Computed values

hexagonal Lu5Ge3C (P6_3/mcm) was studied in DFT (r2SCAN), where its CIE 1976 lightness equals 72, its color coordinate a* equals -1, its CIE b* equals -5 and its CIELAB chroma C* equals 5. Within DFT (r2SCAN), Ba2NiCu3Si2 (P3m1) is found to have a V/N of 21 Å^3/atom. triclinic C17H15BrO3 (P-1) was studied in r²SCAN+rVV10 shifted to the HSE06 gap, where its refractive index in the long-wavelength limit equals 1.89, its high-frequency dielectric constant equals 3.58, its real refractive index (589 nm) equals 2.07, its Δn (long-wavelength limit) equals 0.376, its double refraction for 589 nm light equals 0.693 and its direct absorption onset at α = 1 μm⁻¹ equals 2.57 eV. CsRbAgCl4 (Cmcm) was studied in r²SCAN+rVV10, where its E_f equals -1.6 eV/atom. rhombohedral SrY3Al8 (R3m) was studied in DFT (r2SCAN), where its yttrium 4d occupation number per atom equals 2.2, its centroid of the occupied Y 4d PDOS (EF = 0) equals -1.82 eV, its aluminum 3p occupation number per atom equals 2.3 and its centroid of the occupied Al 3p PDOS (EF = 0) equals -2.95 eV. rhombohedral Bi2GeTe4 (R-3m) was studied in r²SCAN+rVV10, where its modulus of elasticity in shear equals 22.1 GPa, its Young modulus equals 54.1 GPa, its Poisson's ratio σ equals 0.22, its mass per unit volume equals 7.31 g/cm^3, its bulk modulus under hydrostatic loading equals 30.5 GPa and its universal elastic anisotropy (AU) equals 1.5. Experiment gives it a density of 7.54 g/cm³ (hexagonal). monoclinic GdNpCl6 (C2) was studied in r²SCAN+rVV10 shifted to the HSE06 gap, where its refractive index in the long-wavelength limit equals 1.72, its high-frequency dielectric constant equals 2.96, its real refractive index (589 nm) equals 1.75, its Δn (long-wavelength limit) equals 0.071, its double refraction for 589 nm light equals 0.084 and its Vd equals 35. Within r²SCAN+rVV10, monoclinic Cs5RbCl6 (C2/m) is found to have an electron m* (∥ b) of 0.43 m₀ and a conduction-band effective mass normal to that direction of 0.42 m₀.